Calculated properties

According to r2SCAN meta-GGA, Sc3In2Te6 (C2/m, no. 12) has a volume of 31.5 Å³/atom.
According to DFT (PBEsol), Ti4C (R-3m, no. 166) has a volume of 14.6 Å³/atom.
According to r2SCAN meta-GGA, PdAu4Ag4 (I4/mmm, no. 139) has a volume of 17.0 Å³/atom.
At the DFT (PBEsol) level, Li4MgCdCo2N4 (Pm, no. 6) (remark: not the ground state; doubtful: it relaxed to a cell whose proportions differ from the given one's by over 8%) shows a volume of 9.9 Å³/atom.
At the DFT (PBEsol) level, In3Ga2N2Sb3 (C2, no. 5) shows a volume of 23.1 Å³/atom.
According to DFT (PBEsol), Ni4AgS8 (F-43m) has a volume of 16.9 Å³/atom.
According to r2SCAN meta-GGA, Pb3CdTeSe3 (P4mm, no. 99) has a volume of 29.5 Å³/atom.
According to DFT (PBEsol), Pb2TaRuO6 (R-3, no. 148) has a volume of 12.6 Å³/atom.